r²SCAN predicts that In5As2Sb3 in Imm2 has a volume of 32.4 Å³ per atom.
PET-OMAD-S (machine-learned potential) predicts that Mg2Zn2Sn3HgTe8 in C2 (remark: doubtful: the cell and its end members may not have kept one structure) has an energy of mixing from MgZnHg2Te4 and MgZnSn2Te4 in the I-42m structure of 7.397 meV/atom.
r2SCAN+rVV10 predicts that Hf3Co2Cu2Au in Ama2 (remark: doubtful: it includes the strain energy of another functional's geometry) has an energy of mixing from Hf3Co2Au3 and Hf3Co2Cu3 in the P-62m structure of -11.77 meV/atom.
HISS gives a substitutional platinum impurity at the bismuth site (PtBi) in rhombohedral BiAlO3 in R3c (1 in every 8 substituted) a calculated widest gap near the Fermi level of 3.494 eV, a calculated gap between filled and empty levels of 3.494 eV, a net spin moment of the cell of 1 μB and a largest spin moment on one atom of 0.537 μB.